First-principles data

Formula	Space group	Theory	Electron work function [eV]
Pd6MgSb (1 0 1)	P4/mmm, No. 123	r²SCAN	4.46
Zr5N2 (1 1 2)	C2/c, No. 15	r²SCAN+rVV10	3.85